PET-OMAD-S (machine-learned potential) gives Pb2ZrSnO6 in Amm2 ((100) in-plane biaxial strain of -2.25%) a strain energy Es of 13.49 meV atom⁻¹ and an avg. in-plane stress (+ = tension) of -7.235 GPa.
PET-OMat-S (machine-learned potential) gives TiPt2PdSi4 in Pm ((001) in-plane biaxial strain of -4.5%) a strain energy Es of 43.05 meV atom⁻¹ and an avg. in-plane stress (+ = tension) of -10.45 GPa.
DFT-PBEsol gives Na6AsPSe8 in P-4 ((001) biaxial strain, ε∥ = +1.5%, ε⊥ = 0) a strain energy Es of 1.344 meV atom⁻¹ and an avg. in-plane stress (+ = tension) of 0.749 GPa.
DFT (LDA) gives AlInO3 in R3c (under uniaxial strain of -1.5% in the [11-20] direction) a strain energy Es of 2.164 meV atom⁻¹ and a stress along the uniaxial loading direction (positive for tension) of -4.659 GPa.